Crystal & Symmetry & Case & Theory & Remark & Result \\
\hline
lone Ru adatom on an Al-doped Ru(0001) surface (1/4 of top-layer sites substituted) & - & - & transition-state theory on PBEsol & not checked against measurements; functionals disagree on its spin; the added element's arrangement is assumed & hopping rate per path in the easiest direction at 25 °C 0.27 s⁻¹; hopping rate per path in the easiest direction at 100 °C 120 s⁻¹; hopping rate per path in the easiest direction at 250 °C 120000 s⁻¹; hopping rate per path in the easiest direction at 400 °C 5.3e+06 s⁻¹ \\
the gas-phase ion-pair formation e⁻ + nPrSH → CH3CH2CH2S⁺ (rearranged) + H⁻ + e⁻ & - & parent molecule: 1-propanethiol & CCSD(T)//ωB97X-D3(BJ) & not checked against measurements & thermodynamic energy threshold E_thr at 0 K 9.91 eV \\
gaseous InEtCl⁻ & - & singlet, anion of: chloro(ethyl)indium & ωB97X-D3(BJ) & - & vibrational zero-point energy 1.738 eV \\
amorphous 1:3:2 indium-gallium-zinc oxide & - & O atom (neighbours Ga at 1.83 Å (which has 4 O), Zn at 1.93 Å (4 O), Zn at 1.96 Å (4 O); 2.37 Å from the defect) at interstitial H (charge 0; as H on metal; nearest metals Zn at 1.8 Å, Ga at 1.9 Å, Ga at 2.8 Å, Ga at 2.8 Å and Zn at 3.1 Å) & LAK on r2SCAN geometries & a learned potential made the glass; this form is never the stable one in HSE06 & isotropic ¹⁷O hyperfine constant a_iso -40.0 MHz; ¹⁷O hyperfine principal value (smallest in magnitude) -4.0 MHz; intermediate-magnitude principal value of the ¹⁷O hyperfine tensor -4.0 MHz; oxygen-17 principal hyperfine parameter A of largest magnitude -113 MHz \\
Ni at the Cu(111)/β-Si3N4(0001) coincidence interface & - & lowest-energy interstitial position, area per solute 0.50 nm², commensurate at 9:1 surface cells, twist angle of 0°, in-plane strains of -0.3% and -0.3% in Si3N4 & DFT-r2SCAN & not checked against measurements; an idealized interface, with no sites tried inside the Si3N4 & segregation energy relative to a substitutional site in bulk Cu (negative = favorable segregation) 0.37 eV \\
α-cristobalite SiO2(101) with 4.9 Q³ silanols/nm² & - & V atom (in Cl2OV; bonded to O and 2 Cl, and to O of the surface) of the adsorbed product of the step O-H* + VOCl3 → O-VOCl2* + HCl, θ = 0.61 nm⁻² & r2SCAN+rVV10 & the product may have lower forms & V–O bond length 1.57 angstrom; shortest V–Cl bond length 2.14 angstrom; max. V-Cl bond distance 2.16 angstrom; V–O bond length to the surface 1.73 angstrom; z coordinate relative to the highest non-hydrogen atom of the slab without adsorbate 1.6 angstrom \\
aluminum & Fm-3m, No. 225 & free-standing (111) slab, 0.69 nm thick,, 3 atomic planes, ordered array of 7.3 O adatoms per nm² on the upper surface, at 300 K, current flow in the [10-1] direction & RPBE on rescaled r2SCAN geometries & not checked against measurements & ballistic conductance per width G/W at -0.2 eV relative to the Fermi level 6.30 G₀/nm; ballistic conductance per width G/W at -0.1 eV relative to the Fermi level 6.11 G₀/nm; ballistic conductance per width G/W at +0.1 eV relative to the Fermi level 5.43 G₀/nm; ballistic conductance per width G/W at +0.2 eV relative to the Fermi level 4.91 G₀/nm \\
Si–N bond scission by aqueous HF/HCl in the SiN_x model cluster Si(NH2)2(OH)-NHSiH3 & - & 3 more waters included explicitly, 1 mol dm⁻³ etchant with its components already associated, proceeds associatively & PBE0-D3(BJ)/SMD//B3LYP-D4 & this method missed its lab check; probably overstates the barrier, as another protonated group would leave first; ωB97M-V's Si-N barriers are far below those from measured etch rates & overall free-energy barrier ΔG‡ (25 °C, largest climb from the reactants or any earlier minimum) 39.8 kJ/mol; log10 of the Eyring rate constant per bond (s⁻¹) at 25 °C and 1 M preassociated etchant 5.8 \\